| Formula | Case | Functional | Remark | O 1s XPS binding energy shift (initial-state approximation) referenced to the mean of all O sites in the defect-free film [eV] | Initial-state oxygen 1s core-electron binding energy minus that of the same atom without the defect [eV] |
|---|---|---|---|---|---|
| amorphous Ga-Zn-O with Ga:Zn = 1:2 | O atom (bonded to 1 Ga and 2 Zn; 3.22 Å from the defect) at interstitial H (charge -1; as H on metal; nearest metals Zn at 1.6 Å, Ga at 2.9 Å, Zn at 3.0 Å, Zn at 3.2 Å and Ga at 3.4 Å) | r²SCAN | not checked against measurements; a learned potential made the glass; usually not the lowest form at this charge; without the cell's charged background, about 0.2 eV higher per unit of positive charge; with the core hole its sign may differ | -0.08 | -0.04 |
| amorphous In-Zn-O with In:Zn = 2:1 | O atom (bonded to 2 In and 2 Zn; to 3 In and 2 Zn without the defect; 3.63 Å from the defect) at an O vacancy holding one H (charge -1; as H on metal; the missing O was bonded to 3 In; nearest metals In at 1.8 Å, In at 2.1 Å, In at 2.7 Å, In at 3.5 Å and In at 3.6 Å) | r²SCAN | not checked against measurements; a learned potential made the glass; it may ionize in a larger cell; metals trap two of the electrons, and in HSE06 such forms are almost never as stable as charge +1; without the cell's charged background, about 0.2 eV higher per unit of positive charge; with the core hole its sign may differ | 0.09 | 0.10 |
| amorphous In-Ga-O with In:Ga = 1:2 | O atom (bonded to 2 In and 1 Ga; 3.07 Å from the defect) at interstitial H (charge +1; as a hydroxyl; nearest metals Ga at 2.2 Å, Ga at 2.4 Å, Ga at 2.7 Å, Ga at 2.7 Å and Ga at 2.8 Å) | r²SCAN | not checked against measurements; a learned potential made the glass; includes a lasting rearrangement of the glass; without the cell's charged background, about 0.2 eV higher per unit of positive charge; with the core hole its sign may differ | -0.18 | -0.01 |
| a-In–Ga–Zn–O with cation ratio In:Ga:Zn = 10:1:1 | O atom (bonded to 3 In and 1 Ga; 2.94 Å from the defect) at an O vacancy holding two H (charge +2; as one H on metal and a hydroxyl; the missing O was bonded to 3 In and 1 Ga; nearest metals Ga at 1.8 Å, In at 2.2 Å, In at 2.5 Å, In at 2.8 Å and In at 3.6 Å) | r²SCAN | not checked against measurements; a learned potential made the glass; includes a lasting rearrangement of the glass; without the cell's charged background, about 0.2 eV higher per unit of positive charge; with the core hole its sign may differ | 0.07 | -0.02 |
| amorphous In-Zn-O with In:Zn = 1:5 | O atom (of a hydroxyl; neighbours Zn at 2.04 Å (which has 4 O), Zn at 2.06 Å (4 O), In at 2.47 Å (6 O); H at 0.989 Å; 0.99 Å from the defect) at interstitial H (charge +1; as a hydroxyl; nearest metals Zn at 2.4 Å, Zn at 2.4 Å, Zn at 2.5 Å, In at 2.7 Å and Zn at 2.7 Å) | r²SCAN | not checked against measurements; a learned potential made the glass; without the cell's charged background, about 0.2 eV higher per unit of positive charge; with the core hole its sign may differ | 0.54 | 1.18 |
| amorphous In-Ga-Zn oxide (In:Ga:Zn = 2:3:1) | O atom (bonded to 1 In, 1 Ga and 1 Zn; 2.92 Å from the defect) at an O vacancy holding one H (charge -1; as H on metal; the missing O was bonded to 2 In, 1 Ga and 1 Zn; nearest metals In at 2.1 Å, Zn at 2.1 Å, Ga at 2.3 Å, In at 2.9 Å and Ga at 3.4 Å) | r²SCAN | not checked against measurements; a learned potential made the glass; it may ionize in a larger cell; metals trap two of the electrons, and in HSE06 such forms are almost never as stable as charge +1; without the cell's charged background, about 0.2 eV higher per unit of positive charge; with the core hole its sign may differ | -0.80 | 0.19 |
| amorphous InGaZnO4 | O atom (bonded to 3 In and 1 Zn; 2.67 Å from the defect) at an O vacancy with one H 2.4 Å away (charge -1; as H on metal; the missing O was bonded to 3 In and 1 Ga; the metals nearest to the vacant site are Ga at 1.4 Å, In at 1.9 Å, In at 2.1 Å, In at 2.5 Å and Ga at 3.4 Å) | r²SCAN | not checked against measurements; a learned potential made the glass; it may ionize in a larger cell; metals trap two of the electrons, and in HSE06 such forms are almost never as stable as charge +1; without the cell's charged background, about 0.2 eV higher per unit of positive charge; with the core hole its sign may differ | 0.25 | 0.13 |
| amorphous Ga-Zn-O with Ga:Zn = 2:1 | O atom (bonded to 3 Ga; 3.72 Å from the defect) at an O vacancy (charge +2; the missing O was bonded to 2 Ga and 1 Zn; nearest metals Ga at 2.3 Å, Zn at 2.3 Å, Ga at 2.4 Å, Ga at 3.1 Å and Ga at 3.4 Å) | r²SCAN | not checked against measurements; a learned potential made the glass; without the cell's charged background, about 0.2 eV higher per unit of positive charge; with the core hole its sign may differ | 0.38 | 0.47 |